rev-vdW-DF2//r2SCAN+rVV10 gives SiH3Cl adsorbed on Si(111)-(1×1)-H with monolayer H termination of the top Si atoms (molecularly adsorbed at 0.87 per nm²) (remark: not checked against measurements) a binding energy to the surface (negative if bound) of -0.20 eV.